Computed values

[r2SCAN] Co3Li4O8Te [No. 166]: magnetic moment = 0.6 μB/atom